Calculated properties

| Crystal | Symmetry | Case | Theory | Volume per atom [Å^3/atom] |
|---|---|---|---|---|
| rhombohedral Ga6AlN3As4 | R3m, no. 160 | (0001) in-plane biaxial strain of -1% | PBE+D3(BJ) | 18 |